{"formula": "ordered Hf0.5Zr0.5O2", "sg": "Pc", "case": "tungsten–carbon complex (W_Hf–C_O), polar orthorhombic phase, Hf and Zr in alternate (001) planes, charge -1, spin 1/2, on the O site with 1 Hf and 2 Zr at a mean 2.11 Å, about C1 symmetry, nucleus: Zr with 7 O at 2.04 to 2.24 Å, 3.41 Å from the atom with the most spin", "xc": "DD-PBE0 on HSE06 geometries", "remark": "hardly checked against measurements for such a metal; the isotropic part lacks core polarization", "⁹¹Zr anisotropic hyperfine coupling constant b (A∥ = a + 2b) [MHz]": 0.61}
{"formula": "interfacial Si dangling bond with two Si and one Ge neighbours at SiO2 on Si0.5Ge0.5(001) coherently strained to Si", "case": "0.8 Å into the Si0.5Ge0.5 from interface 2, total charge +1, reaction: Si-H + H in a bond of the channel → bare Si + H2", "xc": "HISS + transition-state theory with a kT/h prefactor", "remark": "one path at one site in one model; the H2 is bound to the site; the reactants have a lower arrangement; the same calculation in HSE06 missed its lab check", "log10 kf (kf in s⁻¹, ZPE-corrected) at 125 °C": 1.8, "log10 kf (kf in s⁻¹, ZPE-corrected) at 400 °C": 6.6}
{"formula": "Si2H6 adsorbed on Si-terminated TaSi2(10-12) precovered with 15.7 F per nm²", "case": "1.53 nm² cell", "xc": "RPBE//rev-vdW-DF2", "remark": "the same calculation in rev-vdW-DF2 missed its lab check on clean surfaces; the surface itself rearranges; the layer rearranges into a lower form than its reference; it may split as it lands; the layer has a lower arrangement that the search missed; the search may have missed a lower arrangement of the layer; may include a further rebuilding of the surface", "adsorption energy E_ads (negative = bound) [eV]": 0.30}
{"formula": "As2Se3 (amorphous)", "case": "one NH3 molecule", "xc": "transition-state theory on r²SCAN+rVV10", "remark": "not checked against measurements; a learned potential made the glass; uncertain by an order of magnitude or more; a real film may be far more permeable; in some cells one of the path's saddles is unconfirmed, so the barrier may be too low, or a lower path may be missing", "base-10 logarithm of the dilute-gas permeability P in mol/(m s Pa) at 200 °C, median across 5 cells": -20.0, "base-10 logarithm of the dilute-gas permeability P in mol/(m s Pa) at 400 °C, median across 5 cells": -18.4}